monoclinic HfO2 in P21/c, interstitial Ag, net spin 0 μB at charge +1 and 1 μB at charge 0 / DD-r2SCAN (remark: one charge is never the lowest (negative U); the host also self-traps holes; such values missed their lab check) / vertical emission energy for radiative capture of a hole by the defect in charge state 0 4.39 eV